| crystal | space group | system | theory | theoretical band-gap energy [eV] |
|---|---|---|---|---|
| GeSiO4 | P2_1/c | (010) in-plane biaxial strain of +2.4% | HSE06@PBE | 4.08 |
| Ba2InNbO6 | P4/mmm | - | HSE06@PBE | 2.01 |
| Al5GaN6 | P4/mmm | on the lattice of Al5InN6 | HSE06@PBE | 3.33 |
| GeTiO4 | P312 | (0001) in-plane biaxial strain of +1%, no out-of-plane cell relaxation | WC | 3.95 |
| ScGaAlN3 | I4mm | (001) in-plane biaxial strain of -3%, no out-of-plane cell relaxation | MS2 | 1.09 |
| Ba2SrZr2SnO9 | P3m1 | (0001) in-plane biaxial strain of +2%, no out-of-plane cell relaxation | GGA-PBE | 3.67 |
| TiTa3NbC5 | R3m | -3% strain applied along the [0001] axis | WC | 0.00 |
| In5AlN6 | P31m | - | PBE0@PBE | 1.97 |